When a Sn atom (in C8H25N4Sn; bonded to 4 N, and to 2 O of the surface) of reacted Sn(NMe2)4 (turned into C8H25N4Sn (with H from the slab, on Hf and O)) on hydroxylated m-HfO₂(001) at a bridging OH coverage of 7.6 nm⁻² (adsorption density 0.95 nm⁻²) is calculated with r2SCAN on r2SCAN+rVV10 geometries (remark: other products may be lower), the ground-state Bader charge of Sn is 2.26 e, the Q_Bader of Sn (final state, incl. core-hole charge) is 2.47 e and the change in adsorbate Bader electron population from the ground state to the core-hole state (overestimates electron transfer) is 0.24.
We ran rev-vdW-DF2 on Ni in place of one Al atom 2.9 Å below the Al-terminated NiAl(100) surface (remark: this method missed its lab check on pure metals; the clean slab may be magnetic) and found that its substitution energy relative to bulk Al and ferromagnetic bulk Ni is 0.76 eV.
We ran r²SCAN on C on O's site in a stack of monoclinic HfO2(010) between Mo(110) electrodes (9.8 Å from the electrode's outer plane at interface 1, in the monoclinic HfO2, at a site bonded to 3 Hf, 9.4×10¹³ per cm²) (remark: one site in one model; a lone defect's would differ; not checked against measurements) and found that its energy of formation with respect to graphite and isolated O₂ molecules, with the Fermi level set by the electrode is 7.93 eV.
We ran ωB97M-V//ωB97X-D3(BJ) on the gas-phase dissociation LaEt2(NH2) → LaEt2 + NH2 (remark: not checked against measurements) and found that its bond dissociation energy at 0 K is 4.18 eV.
We ran DD-r2SCAN on vanadium (V, which isn't a vacancy) on La's site in hexagonal La2O3 in P-3m1 (net spin 1 μB at charge +3 and 0 μB at charge +2) (remark: the host also self-traps holes; such values missed their lab check) and found that its vertical absorption energy for exciting a valence band electron to the defect at charge +3 is 2.24 eV.
When the ligand transfer F* + AlCl2(CH3) → Cl* + AlFCl(CH3), which hands Cl to a top Al atom (originally bonded to 2 O and 2 F) on amorphous Al₂O₃ film surface carrying 7.2 fluorine atoms per nm² (1.11 nm² surface cell) is calculated with r2SCAN+rVV10 (remark: one patch of a glass that a learned potential made; the surface is metastable, as it has a lower form), the Bader atomic charge of the reacting fluorine atom in the transition-state structure is -0.93 e and the Bader atomic charge of the reacting chlorine atom in the transition-state structure is -0.82 e.
When the reaction of Rh(acac)3* with O* on Rh(100) to give Rh(CH₃C(O)CHC(CH₂)O)(acac)2* and OH* (acac: acetylacetonate) is calculated with rev-vdW-DF2 (remark: this method missed its lab check), the transition-state energy relative to the separately adsorbed reactants is 0.86 eV.
When gaseous SnH2(OMe2) (name: (dimethyl ether)dihydridotin) is calculated with G0W0@ωB97X-D3(BJ)//ωB97X-D3(BJ) (remark: not checked against measurements), the binding energy of occupied level 2 counted down from the HOMO, degenerate levels counted once is 10.1 eV, the binding energy of occupied level 3 counted down from the HOMO, degenerate levels counted once is 11.6 eV, the binding energy of occupied level 4 counted down from the HOMO, degenerate levels counted once is 13.2 eV, the binding energy of occupied level 5 counted down from the HOMO, degenerate levels counted once is 14.6 eV, the binding energy of occupied level 6 counted down from the HOMO, degenerate levels counted once is 14.9 eV and the binding energy of occupied level 7 counted down from the HOMO, degenerate levels counted once is 15.2 eV.
We ran HSE06 on r2SCAN geometries on an O atom (bonded to 2 In and 2 Zn; 2.96 Å from the defect) at an O vacancy holding two H (charge 0; as two H on metals; the missing O was bonded to 1 In, 1 Ga and 1 Zn; nearest metals Ga at 1.7 Å, Zn at 2.0 Å, In at 2.6 Å, Zn at 3.0 Å and In at 3.6 Å) in amorphous InGaZnO4 of low density (5.24 g/cm³) (remark: such values missed their lab check; a learned potential made the glass; includes a lasting rearrangement of the glass) and found that its oxygen-17 quadrupolar coupling C_Q is 3.57 MHz.
When the band of the symmetric N-C stretch of CH3 bonded to N (2 modes per cell) at the reacting site before the step O-Hf(C5H5)(NMe2)2* → O-HfH(C5H5)(NMe2)* + MeN=CH2 (earlier: HfCp(NMe2)3 binds at O-H and loses NMe2 as HNMe2) on α-cristobalite SiO₂(101) surface with 4.9 single silanol groups per nm² (cell area 1.6 nm²) is calculated with r2SCAN+rVV10, the mean internuclear distance r of the bonds taking part in the stretch is 1.458 Å, the Cartesian force constant of the bonded pair projected onto the bond axis is 19.3 eV/Å² and the assigned motion's contribution to the vibrational band is 76 %.
When the reaction Ni(CH2CHCH2)(Cp)* → Ni(CH2CHCH)(Cp)* + H* on Ni/Si-terminated NiSi(111) precovered with 1.7 CH2CHCH2 per nm² (surface cell area 1.16 nm²) is calculated with RPBE//rev-vdW-DF2, the barrier height from the adsorbed reactant to the transition state is 1.20 eV and the transition-state energy referenced to the vapor-phase reactant is 0.93 eV.
We ran DD-PBE0 on HSE06 geometries on a Zn(Si)-Crᵢ pair in diamond cubic Si in Fd-3m (q = 0, S = 2, approx. Cs point group) and found that its total net spin on chromium atoms is 3.40 electrons, its total net spin on silicon atoms is 0.61 electrons and its total net spin on zinc atoms is -0.01 electrons.